Simulation summary

antipolar orthorhombic (Pbca) Hf0.5Zr0.5O2 doped with 6.25 cat.% La, charge-compensated by oxygen vacancies on 1.56% of the O sites, epitaxially strained to the (001) plane of the polar phase at -2% biaxial strain, in its own lowest-energy orientation, single Hf15Zr15La2O63 SQS by HSE06 on r²SCAN+rVV10 geometries (remark: not checked against measurements) => theoretical band gap (counting any defect levels) 5.17 eV